Ag2AlGaS4 (space group I-4), 1 + 1 superlattice
functional: DFT-PBEsol
hole effective mass (harmonic mean over directions): 0.526 m_e

intermetallic CoNi3Al2 (space group Cm, #8)
functional: PET-OMat-S (machine-learned potential)
cell volume per atom: 11.7 Å3/atom

intermetallic IrRh2Al3 (space group P4/mmm, #123)
functional: DFT (LDA)
DOS near EF (about ±0.4 eV): 0.336 states/eV per atom

SrCaTi2O6 (space group P4/mmm), 2 + 2 superlattice
functional: DFT-PBEsol
energy at which optical absorption first reaches 10 per micrometre: 2.726 eV
reflectance at 589 nm: 21.33 %
n(589 nm): 2.716
extinction coefficient at 589 nm: 0.002
n(193 nm): 2.067

MnAlB (manganese aluminum boride) (space group C2/m, #12)
functional: r2SCAN-L
remark: doubtful: the gap is so narrow that the bands may be crossed or inverted
calculated band gap: 0.03 eV

rock salt YN
functional: MS-B86bl
formation enthalpy: -1.66 eV atom⁻¹
measured: formation enthalpy = -1.55 eV/atom (fcc, 298 K)

ordered ZnS0.25Se0.25Te0.5 (space group I-4, #82)
functional: DFT-PBEsol
CBM effective mass: 0.10 m_e

MgSc2O (space group R-3m)
functional: DFT-HSE06
cell volume per atom: 17.2 Å3/atom

Ca4LaLuGe2N2 (space group P4/mmm, #123), 1/1 superlattice
functional: DFT-r2SCAN
mass density: 4.917 g/cm^3
⟨dNN⟩: 2.560 Å
a-axis lattice constant: 4.758 Å
unit cell dimension c: 9.661 Å
average nearest-neighbor distance around La (CN = 2): 2.552 Å
average nearest-neighbor distance around Lu (CN = 2): 2.278 Å

V2Ru2CoNiPt2 (space group Pmmm), 1 + 1 superlattice
functional: DFT-PBEsol
DOS near EF (about ±0.4 eV): 0.911 states/eV per atom

Ba2CPNIBr (space group Pm, #6), 2/2 superlattice
functional: DFT-PBEsol
remark: doubtful
hole effective mass (harmonic mean over directions): 1.807 m_e

intermetallic W2Co5Ir5 (space group Pmmm, #47), 1/1 superlattice
functional: SevenNet-0 (machine-learned potential)
shear modulus (VRH average): 69.76 GPa
Young's modulus (Voigt–Reuss–Hill average): 192.8 GPa
Poisson's ratio νH in the Hill approximation: 0.382
longitudinal wave velocity of the polycrystalline aggregate: 4.637 km s⁻¹
polycrystalline transverse sound velocity: 2.026 km s⁻¹
θD from the mean sound velocity: 288.1 K

Mn2FeIr2CoAl2 (space group P-4m2, #115)
functional: DFT-r2SCAN
total magnetic moment per atom: 1.39 Bohr magnetons per atom

Sr2Ag2Pd2ZnGe3 (space group P-4m2), 1 + 1 superlattice
functional: revTPSS
remark: doubtful: it includes the strain energy of another functional's geometry
formation enthalpy: -0.49 eV atom⁻¹

ZrNb2Mn (space group P4/mmm)
functional: DFT-PBEsol
formation enthalpy: 0.02 eV atom⁻¹

CaMgSbI, two-dimensional structure
functional: r2SCAN+D3(BJ)
formation enthalpy: -1.32 eV atom⁻¹

ordered BaZn0.5Hg0.5O2 (space group P2/m, #10), 1/1 superlattice
functional: DFT-r2SCAN
cell volume per atom: 23.2 Å3/atom

intermetallic MgTaAu2 (space group P4/mmm, #123)
functional: OFR2
DOS near EF (about ±0.4 eV): 0.538 states/eV per atom

YLuH2ClI3 (space group P3m1), 1 + 1 superlattice
functional: r2SCAN+D3(BJ)
CBM effective mass: 1.05 m_e

ZrNbAl (space group P4/nmm)
functional: DFT-PBEsol
cell volume per atom: 18.9 Å3/atom

CsBrCl2 (space group R-3m, #166)
functional: SevenNet-l3i5 (machine-learned potential)
C44: 1.20 GPa
highest zone-center phonon frequency of the computed cell: 252.1 cm-1
Poisson's ratio νH in the Hill approximation: 0.376

RbZnP (rubidium zinc phosphide) (space group P63/mmc, #194)
functional: DFT-PBEsol
a-axis lattice constant: 4.062 Å
unit cell dimension c: 10.71 Å
mass density: 3.947 g/cm^3
⟨dNN⟩: 2.750 Å
average nearest-neighbor distance around P (CN = 3): 2.345 Å

VCoNiSi3 (vanadium cobalt nickel silicide) (space group R3m, #160)
functional: SevenNet-l3i5 (machine-learned potential)
C44: 41.41 GPa
highest zone-center phonon frequency of the computed cell: 378.3 cm-1
Poisson's ratio νH in the Hill approximation: 0.419
longitudinal wave velocity of the polycrystalline aggregate: 6.923 km s⁻¹
polycrystalline transverse sound velocity: 2.584 km s⁻¹
θD from the mean sound velocity: 367.5 K

rock salt VC
functional: HISS
calculated band gap: 0.00 eV
measured: band gap = 0 eV (NaCl type, a metal, no gap)